Crystal  Space group  System  Functional  Remark  Result
V2FePt9  P4/mmm, #123  -  BEEF-vdW  -  electronic density of states near the Fermi level (within about 0.4 eV) 1.175 states/eV per atom; electron spin polarization in an energy window around E_F 15.28 %; maximum spin magnetic moment on a single atom 3.324 Bohr magnetons
Fe7Co3PdNi3  P4mm  -  PBEsol+SOC  -  electronic density of states near the Fermi level (within about 0.4 eV) 1.008 states/eV per atom; maximum spin magnetic moment on a single atom 2.725 Bohr magnetons; maximum magnitude of the site-projected orbital moment 0.093 Bohr magnetons
Ti4RuFe3  I4/mmm  at 2 GPa  DFT-r2SCAN  doubtful: the average over energy may be far from the value at the Fermi level itself, and can even change the other way  electronic density of states near the Fermi level (within about 0.4 eV) 0.302 states/eV per atom
FeNi9Pd2  P4/mmm, #123  -  TM  -  electronic density of states near the Fermi level (within about 0.4 eV) 1.072 states/eV per atom; electron spin polarization in an energy window around E_F -65.75 %; maximum spin magnetic moment on a single atom 2.910 Bohr magnetons
Ca2TaO3  C2/m, #12  -  DFT-r2SCAN  doubtful: a missing or small moment may come from starting with too little spin, or none  electronic density of states near the Fermi level (within about 0.4 eV) 0.351 states/eV per atom
NiPtTe10  C2/m  +2% biaxial strain in the (001) plane  HISS  -  electronic density of states near the Fermi level (within about 0.4 eV) 0.294 states/eV per atom
MoReS4  Pmmn, #59  -  rVV10  -  electronic density of states near the Fermi level (within about 0.4 eV) 0.461 states/eV per atom; arithmetic mean of the Voigt and Reuss shear moduli 30.87 GPa; isotropic Young's modulus in the Voigt–Reuss–Hill (VRH) scheme 77.04 GPa; Poisson's ratio (Hill) 0.248
Pt5Se8Te2  P3m1, #156  -  HSE12  -  electronic density of states near the Fermi level (within about 0.4 eV) 0.170 states/eV per atom
MnCo2Ni9  I4/mmm, #139  I4/mmm order with 67% unlike pairs  DFT-r2SCAN  -  electronic density of states near the Fermi level (within about 0.4 eV) 0.877 states/eV per atom; electron spin polarization in an energy window around E_F -67.93 %; maximum spin magnetic moment on a single atom 3.618 Bohr magnetons; energy relative to the ordered P4/mmm structure -3.028 meV per atom
ZrNbCN  P4/mmm, #123  -  DFT-PBEsol  -  electronic density of states near the Fermi level (within about 0.4 eV) 0.362 states/eV per atom
PbSi2  P3m1, #156  -  WC  -  electronic density of states near the Fermi level (within about 0.4 eV) 0.161 states/eV per atom
HfTiPd2Ni2Al2  Pmn21  +2% biaxial strain in the (001) plane, other dimensions held  DFT-r2SCAN  -  electronic density of states near the Fermi level (within about 0.4 eV) 0.658 states/eV per atom; E_strained − E_unstrained 12.13 meV per atom; average in-plane normal stress (+ tensile, − compressive) 6.694 GPa
Y2C3  I-43d  -3% uniaxial strain along [110], other dimensions held  mBEEF  -  electronic density of states near the Fermi level (within about 0.4 eV) 0.283 states/eV per atom; E_strained − E_unstrained 5.244 meV per atom; tension-positive uniaxial stress -6.253 GPa
C6H12AgN2O8  P-1, #2  at 8 GPa  mTASK  doubtful: the average over energy may be far from the value at the Fermi level itself, and can even change the other way  electronic density of states near the Fermi level (within about 0.4 eV) 0.096 states/eV per atom
CuNiAl12  R-3  -0.5% uniaxial strain along [11-20]  BEEF-vdW  -  electronic density of states near the Fermi level (within about 0.4 eV) 0.393 states/eV per atom
tungsten trisulfide (WS3)  P-1, #2  -  rVV10  -  electronic density of states near the Fermi level (within about 0.4 eV) 0.288 states/eV per atom